Compound; Symmetry; Case; Method; Remark; Result
a-InGaZnO (In:Ga:Zn = 4:1:1); -; "Zn atom (neighbours O at 1.92, 1.93, 1.99 and 2.01 Å; nearest metal Zn at 2.94 Å), non-defective cell, melt-quench realization 1"; LAK ΔSCF on r2SCAN geometries; "not checked against measurements; a learned potential made the glass"; Zn 2p binding energy relative to the average for zinc in the defect-free film -0.20 eV
a-InGaZnO (In:Ga:Zn = 2:1:1); -; "Zn atom (neighbours O at 1.87, 1.93 and 1.96 Å; nearest metal Zn at 3.13 Å; 2.93 Å from the defect) at interstitial H (charge +1; as a hydroxyl; nearest metals Zn at 2.3 Å, Ga at 2.4 Å, Zn at 2.9 Å, Zn at 3.0 Å and In at 3.0 Å)"; HSE06 ΔSCF on r2SCAN geometries; "not checked against measurements; a learned potential made the glass; the structure isn't a minimum in HSE06; without the cell's charged background, about 0.2 eV higher per unit of positive charge"; Zn 2p binding energy relative to the average for zinc in the defect-free film 0.72 eV
amorphous oxide of In and Zn in the atomic ratio 1:3; -; "Zn atom (neighbours O at 1.85, 1.90 and 1.91 Å; nearest metal Zn at 3.04 Å; 2.46 Å from the defect) at an O vacancy (charge +2; the missing O was bonded to 2 In and 2 Zn; nearest metals In at 2.2 Å, Zn at 2.5 Å, Zn at 2.5 Å, In at 2.7 Å and In at 3.2 Å)"; HSE06 ΔSCF on r2SCAN geometries; "not checked against measurements; a learned potential made the glass; without the cell's charged background, about 0.2 eV higher per unit of positive charge"; Zn 2p binding energy relative to the average for zinc in the defect-free film 0.63 eV
glassy InGaZnO4; -; "Zn atom (neighbours O at 1.88, 1.91, 1.98 and 2.22 Å; nearest metal Zn at 2.93 Å; 3.91 Å from the defect) at interstitial H (charge +1; as a hydroxyl; nearest metals Zn at 2.5 Å, Ga at 2.5 Å, In at 2.6 Å, Zn at 2.6 Å and In at 2.9 Å)"; HSE06 ΔSCF on r2SCAN geometries; "not checked against measurements; a learned potential made the glass; includes a lasting rearrangement of the glass; without the cell's charged background, about 0.2 eV higher per unit of positive charge"; Zn 2p binding energy relative to the average for zinc in the defect-free film -0.05 eV
zinc oxide ZnO; -; Te on the O site, charge 0, atom: Zn with 3 O at 1.96 Å and 1 Te at 2.47 Å, 2.5 Å from the defect; HSE06 ΔSCF on r2SCAN geometries; such values missed their lab check, which had only other elements; Zn 2p core-level shift relative to the perfect crystal 0.20 eV
a-InGaZnO (In:Ga:Zn = 1:3:6); -; "Zn atom (neighbours O at 1.94, 2.05, 2.09, 2.16 and 2.20 Å; nearest metal Zn at 2.75 Å), non-defective cell, melt-quench realization 2"; HSE06 ΔSCF on r2SCAN geometries; "not checked against measurements; a learned potential made the glass"; Zn 2p binding energy relative to the average for zinc in the defect-free film 0.00 eV
amorphous oxide of Ga and Zn in the atomic ratio 1:1; -; "Zn atom (neighbours O at 1.80, 1.88 and 1.98 Å; nearest metal Zn at 2.71 Å; 2.51 Å from the defect) at an O vacancy (charge +2; the missing O was bonded to 2 Ga and 2 Zn; nearest metals Ga at 1.8 Å, Ga at 2.4 Å, Zn at 2.5 Å, Zn at 2.8 Å and Zn at 2.8 Å)"; HSE06 ΔSCF on r2SCAN geometries; "not checked against measurements; a learned potential made the glass; includes a lasting rearrangement of the glass; without the cell's charged background, about 0.2 eV higher per unit of positive charge"; Zn 2p binding energy relative to the average for zinc in the defect-free film 0.46 eV
a-InGaZnO (In:Ga:Zn = 3:1:1); -; "Zn atom (neighbours O at 1.88, 1.95 and 1.97 Å; H at 1.68 Å; nearest metal Zn at 2.88 Å; 1.68 Å from the defect) at an O vacancy holding one H (charge -1; as H on metal; the missing O was bonded to 3 In; nearest metals In at 1.8 Å, In at 2.0 Å, In at 2.5 Å, Zn at 2.6 Å and In at 3.6 Å)"; r2SCAN ΔSCF; "not checked against measurements; a learned potential made the glass; metals trap two of the electrons, and in HSE06 such forms are almost never as stable as charge +1; without the cell's charged background, about 0.2 eV higher per unit of positive charge"; Zn 2p binding energy relative to the average for zinc in the defect-free film -0.33 eV
diamond cubic Si; Fd-3m; interstitial Zn, charge 0, atom: Zn with 10 Si at 2.45 to 2.77 Å, part of the defect; HSE06 ΔSCF on r2SCAN geometries; "such values missed their lab check, which had only other elements; one k-point can split like atoms by about 0.3 eV"; Zn 2p core-level shift with respect to Zn_Si in the -2 charge state 1.76 eV
a-InGaZnO (In:Ga:Zn = 1:2:1); -; "Zn atom (neighbours O at 1.93, 1.95, 1.97 and 2.05 Å; nearest metal Ga at 2.99 Å), non-defective cell, melt-quench realization 3"; r2SCAN ΔSCF; "not checked against measurements; a learned potential made the glass"; Zn 2p binding energy relative to the average for zinc in the defect-free film -0.01 eV
amorphous oxide of Ga and Zn in the atomic ratio 1:5; -; "Zn atom (neighbours O at 1.96, 2.03, 2.04 and 2.07 Å; nearest metal Zn at 3.05 Å; 2.4 Å from the defect) at interstitial H (charge +1; as a hydroxyl; nearest metals Zn at 2.4 Å, Zn at 2.4 Å, Zn at 2.6 Å, Zn at 2.8 Å and Zn at 2.8 Å)"; LAK ΔSCF on r2SCAN geometries; "not checked against measurements; a learned potential made the glass; includes a lasting rearrangement of the glass; without the cell's charged background, about 0.2 eV higher per unit of positive charge"; Zn 2p binding energy relative to the average for zinc in the defect-free film 0.69 eV
a-InGaZnO (In:Ga:Zn = 1:1:4); -; "Zn atom (neighbours O at 1.95, 1.96 and 1.98 Å; H at 1.70 Å; nearest metal Zn at 2.86 Å; 1.7 Å from the defect) at an O vacancy holding one H (charge +1; as H on metal; the missing O was bonded to 4 Zn; nearest metals Zn at 1.9 Å, Zn at 2.1 Å, Zn at 2.4 Å, Zn at 2.8 Å and Zn at 2.9 Å)"; r2SCAN ΔSCF; "not checked against measurements; a learned potential made the glass; without the cell's charged background, about 0.2 eV higher per unit of positive charge"; Zn 2p binding energy relative to the average for zinc in the defect-free film 0.14 eV